First-principles data

Crystal & Space group & Case & Functional & Remark & Result & lab value \\
\hline
LuYO$_3$ & P3m1, No. 156 & (11$\bar{2}$0) surface plane, film thickness 3.6 Å & GGA-PBEsol & - & ionization energy 4.71 eV & - \\
TiPtSi$_2$ & Pm, No. 6 & gold on the platinum site (Au$_\text{Pt}$) (site 2 of 4), substitution level 1/8 & MACE-MPA-0 (machine-learned potential) & - & substitution energy 1.43 eV & - \\
ordered PtS$_{0.5}$Se$_{1.5}$ & P2/m, No. 10 & - & PBE+D3(BJ) & - & density of states within about 0.4 eV of the Fermi level 0.225 states/eV per atom & - \\
GeSiO$_3$ & R$\bar{3}$, No. 148 & freestanding sheet, 2L & HSE06@PBE & - & calculated band gap 4.22 eV & - \\
rutile ruthenium dioxide & - & niobium on the ruthenium site (Nb$_\text{Ru}$), substitution level 1/8 & GGA-PBEsol & - & density of states within about 0.4 eV of the Fermi level 0.636 states/eV per atom & - \\
ScInO$_3$ & R$\bar{3}$, No. 148 & - & r2SCAN+rVV10 & - & formation energy -2.89 eV per atom & - \\
Sr$_3$AlN$_3$ & P6$_3$/m, No. 176 & - & HSE06@PBE & - & calculated band gap 1.41 eV & - \\
CoPt2Cu & Pmmm & (110) surface, 8.6 Å film & GGA-PBEsol & - & calculated band gap 0.00 eV & - \\
wurtzite gallium phosphide & P6$_3$mc, No. 186 & (11$\bar{2}$0) surface plane, film thickness 3.9 Å & PET-MAD-S 1.6 (machine-learned potential) & - & surface energy 0.67 J/m² & GaP (zinc-blende, F-43m): surface energy = 1.9 J/m² ((110) face) \\
ordered In$_{0.2}$Ga$_{0.4}$Al$_{0.4}$As & R3m, No. 160 & - & PET-MAD-S 1.6+D3(BJ) (machine-learned potential) & - & bulk modulus 65 GPa & - \\
copper & - & (001)-oriented film, thickness ≈ 14 Å, Pd substituted for the outermost Cu & LDA & - & density of states within about 0.2 eV of the Fermi level 0.466 states/eV per atom & - \\
NiRhAs$_2$Se$_6$ & C2, No. 5 & - & r2SCAN+rVV10 & doubtful: it includes the strain energy of another functional's geometry & energy of mixing from NiAsSe3 and RhAsSe3 in the C2/m structure 14.80 meV/atom & - \\
Cd$_3$TeSe$_2$ & Cmc2$_1$, No. 36 & - & GGA-PBE & doubtful: the gap is so narrow that the bands may be inverted & electron effective mass 0.04 electron masses & - \\
BaScAlB$_2$O$_7$ & R3, No. 146 & - & GGA-PBE & - & transverse speed of sound in a polycrystal 2.758 km/s; elastic Debye temperature 363.6 K & - \\
TaWGe$_2$Si$_2$ & C2/m, No. 12 & (100) surface plane, film thickness 12.3 Å & r²SCAN & doubtful: it includes the strain energy of another functional's geometry & surface energy 1.81 J/m² & - \\
ScGaO$_3$ & R32, No. 155 & - & GGA-PBEsol & doubtful & hole mass (harmonic mean over directions) 1.377 m_e & - \\
tellurium & P3$_1$21, No. 152 & substitutional iodine (I$_\text{Te}$), substitution level 1/27 & GGA-PBE & doubtful: the k-mesh, or the interpolation on it, may be too coarse & lattice constant a 4.552 Å; lattice constant c 6.119 Å; change in volume per atom -0.472 % & - \\
LaNi$_4$Al & P$\bar{6}$m2, No. 187 & indium on the aluminum site (In$_\text{Al}$), substitution level 1/6 & GGA-PBEsol & - & lattice constant a 5.137 Å; lattice constant c 3.852 Å; mean distance from the doped site to its 6 nearest neighbours 2.531 Å; change in volume per atom 1.474 % & - \\
hcp Ru & P63/mmc & (10-10) surface, 11.8 Å film & GGA-PBE & - & work function 4.80 eV & work function = 4.6 eV (single crystal, (10-10) face, recommended from several methods) \\
Ga2ScAlSe6 & R3 & - & GGA-PBE & - & volume 22.6 Å³ per atom & - \\
Sc2Ge2Se5 & P-3m1 & sheet, 1 layer & HSE & - & calculated smallest direct gap 1.456 eV & - \\
HfWTe$_8$ & P422, No. 89 & - & MACE-MPA-0 (machine-learned potential) & - & formation energy -0.30 eV per atom & - \\
HfFeSi & Pnma & (010) surface, 3.9 Å film & GGA-PBEsol & doubtful & mean distance to the nearest neighbour 2.336 Å; distance between the film's outermost nuclei 2.479 Å; shortest distance between two atoms 2.298 Å & - \\
Pt2Mo-type VNi$_2$ & Immm, No. 71 & (110) surface plane, film thickness 8.1 Å & PET-OMat-S (machine-learned potential) & - & surface energy 2.33 J/m² & - \\